Calculated properties

According to r²SCAN-L, Pt substituting for Au (next to 10 Au and 2 Ni) in NiAu7 (space group Fm-3m) (1 in 28) (remark: doubtful: it includes the strain energy of another functional's geometry) has a substitution energy of -0.01 eV. At the PBEsol level, a (010)-oriented film of Ca2VO4 (film thickness ~14 Å, plane indexed on the ordered lattice, Sr replacing the outermost Ca atoms) shows a largest spin moment on one atom of 0.816 μB. At the BEEF-vdW level, a 2D sheet of tin sesquisulfide (space group P21/m) (number of layers: 2) shows an ionization energy of 5.91 eV. In experiments on Sn2S3 (Pnma), the ionisation energy is 4.66 eV (single crystal, 300 K, XPS). At the WC level, the (110) YZrN2 surface (space group P4/mmm) (4.7 Å thick film) (remark: doubtful) shows a work function of 1.31 eV. According to vdW-DF3-opt2, Cd substituting for Ga in SrCuGa2Al (space group I-4m2) (1 in 10) (remark: doubtful: it includes the strain energy of another functional's geometry) has a substitution energy of 0.62 eV. According to MACE-MPA-0 (machine-learned potential), Ta3Te5Se (space group Cm) (remark: doubtful: it includes the strain energy of another functional's geometry) has a formation energy of -0.46 eV per atom. According to r²SCAN, TaMnIr2 (space group P4/mmm) has a density of states within about 0.4 eV of the Fermi level of 0.574 states/eV per atom, a spin polarisation near the Fermi level of -20.06 % and a largest spin moment on one atom of 3.693 μB. According to r²SCAN, BaPt2Zn2 (space group I4/mmm) has a volume of 20.9 Å³ per atom. According to r²SCAN, CsK3V4N8 (space group P-4m2) has an electron effective mass of 0.25 electron masses. At the HSE06 level, the (001) surface of Sr2ZnO3 (space group C2/c) (17.7 Å film) shows a calculated band gap of 3.57 eV. At the TASK level, the (110) AgSnSb surface (space group F-43m) (7.1 Å thick film) shows a calculated band gap of 0.15 eV. According to r²SCAN, an arsenic substitutional on silicon (6-fold site) in Pt2Si3 (space group P63/mmc) (on 1 of 24 sublattice sites) has a lattice constant a of 3.921 Å, a lattice constant c of 12.02 Å, a mean distance from the doped site to its 6 nearest neighbours of 2.688 Å and a change in volume per atom of 0.702 %. According to r²SCAN, the (010) ScNiGe surface (space group Pnma) (4.0 Å thick film) has an ionization energy of 4.10 eV. At the HSE06 level, an iridium substitutional on cobalt in ScHfRuCo (space group F-43m) (on 1 of 8 sublattice sites) shows a spin polarisation near the Fermi level of 9.87 % and a largest spin moment on one atom of 1.625 μB. According to PBEsol+D3(BJ), Mg2InSbO6 (space group R3) has a mean electronic relative permittivity of 3.959 and a long-wavelength refractive index (mean over directions) of 1.990. At the WC level, a neutral ruthenium vacancy defect in RuOsSe4 (space group P2/m) (24-atom supercell, elemental reference states) (remark: doubtful: it includes the strain energy of another functional's geometry) shows a formation energy of 2.10 eV. According to PBEsol, the (100) TiNbSb surface (space group P4/nmm) (8.8 Å thick film) has a density of states within about 0.2 eV of the Fermi level of 0.958 states/eV per atom. At the N12 level, the (010) TlCdBr3 surface (space group Pnma) (4.1 Å thick film) shows a calculated smallest direct gap of 3.709 eV. At the r²SCAN+D3(BJ) level, Hf2S3Se (space group Pm) shows a volume of 23.1 Å³ per atom. According to r²SCAN+D3(BJ), a 2D sheet of Bi2Sb2STe5 (space group Cm) (number of layers: 2) has a mean distance to the nearest neighbour of 2.943 Å, a height between the outermost atoms of 17.85 Å and a mean spacing of the layers of 10.38 Å. According to HSE06, Ba4AuAg2 (space group C2/m) has a density of states within about 0.2 eV of the Fermi level of 0.630 states/eV per atom. According to LDA, the (110) lithium oxide surface (space group P42/mnm) (9.1 Å thick film) has an electron affinity of 1.33 eV. According to MS-PBEl, the (100) Ag2CdSiTe4 surface (space group I-42m) (6.3 Å thick film) (remark: doubtful: it includes the strain energy of another functional's geometry) has a surface energy of 0.12 J/m². At the PBEsol level, a (110)-oriented film of Co3Pt2Al (~8 Å thick ({110} of the parent tetragonal lattice), outermost Al replaced by Mn) shows a mean distance to the nearest neighbour of 2.460 Å, a height between the outermost atoms of 5.998 Å and a distance from a replaced site to the nearest atom of the rest of the film of 2.455 Å.